HSE06 gives ordered Ba0.75Ca0.25Se [P4/mmm] an E_f of -2.2 eV/atom.
OFR2 predicts that HgSnPb3Te5 [R3m] has an E_f of -0.3 eV/atom.
MACE-MPA-0 (machine-learned potential) gives Ni8Al [I4/mmm] an E_f of -0.2 eV/atom.
PBEsol predicts that Fe2CuPdTe8 [C2/m] has an E_f of -0.2 eV/atom.
TM predicts that CdAg2SiSe2Te2 [Pm] (remark: doubtful: it includes the strain energy of another functional's geometry) has an E_f of -0.1 eV/atom.
r²SCAN gives PtCoFe2 [I4/mmm] (remark: doubtful: it includes the strain energy of another functional's geometry) an E_f of -0.1 eV/atom.
MACE-MPA-0 (machine-learned potential) predicts that ordered K0.5Na0.5NbO3 [Pmm2] has an E_f of -2.6 eV/atom.
PET-OMat-S (machine-learned potential) gives Ba2PbBi2 [Cmc21] an E_f of -0.7 eV/atom.
r²SCAN gives CdLiRbSe2 [I-4m2] an E_f of -1.2 eV/atom.
SevenNet-l3i5 (machine-learned potential) gives Ag4SbBi [F-43m] an E_f of 0.1 eV/atom.
PBEsol gives CuUC2 [P4/nmm] an E_f of 0.0 eV/atom.
MS-B86bl predicts that InCuRbF6 [P312] has an E_f of -2.1 eV/atom.
AM05 predicts that SnCdCu2Te4 [I-42m] has an E_f of -0.1 eV/atom.
PBEsol gives ScPd2Te3 [P-3m1] an E_f of -0.5 eV/atom.
PBEsol gives RhNi [I41/amd] an E_f of 0.0 eV/atom.
PBEsol predicts that SnWO4 [P2_13] has an E_f of -1.9 eV/atom. Experimentally, SnWO4 (phase not stated) has a formation enthalpy of -2.009 eV/atom (298 K).
MACE-MPA-0 (machine-learned potential) gives Cu2LuMg [P4/mmm] an E_f of -0.2 eV/atom.
PBEsol gives Sn2AuAgCe2 [P3m1] an E_f of -0.6 eV/atom.
PBEsol gives In2HgPt3 [P4/mmm] an E_f of -0.3 eV/atom.
r²SCAN gives Sc4PbBaO8 [Pm] an E_f of -3.2 eV/atom.
HSE06 gives K2NiPbO4 [P2/m] an E_f of -1.2 eV/atom.
RPA@r²SCAN predicts that NbCoSr2O6 [Fm-3m] has an E_f of -2.7 eV/atom.
SOGGA predicts that TaLaCa2O6 [R-3] has an E_f of -3.1 eV/atom.
r²SCAN+D4 predicts that AgBSe2 [C2/c] (remark: doubtful: it includes the strain energy of another functional's geometry) has an E_f of -0.1 eV/atom.
WC predicts that ordered Cd0.5Zn0.5S0.75Se0.25 [R3m] (remark: doubtful: it includes the strain energy of another functional's geometry) has an E_f of -0.7 eV/atom.
rSCAN gives In2Sc6N [Fm-3m] (remark: doubtful: it includes the strain energy of another functional's geometry) an E_f of -0.9 eV/atom.
r²SCAN gives FeAuClBr3 [P1] (remark: doubtful: it includes the strain energy of another functional's geometry) an E_f of -0.7 eV/atom.
PBEsol predicts that GaB2As2Sb [Imm2] has an E_f of 0.2 eV/atom.
PET-OMat-S (machine-learned potential) predicts that Pt2NiFe [P-1] has an E_f of -0.2 eV/atom.
r²SCAN+rVV10 predicts that Ga6PtCa [P4/mmm] (remark: doubtful: it includes the strain energy of another functional's geometry) has an E_f of -0.5 eV/atom.
rev-vdW-DF2 gives SnBiPS6 [R3] an E_f of -0.3 eV/atom.
r²SCAN gives CoTi4Se8 [C2/m] an E_f of -1.2 eV/atom.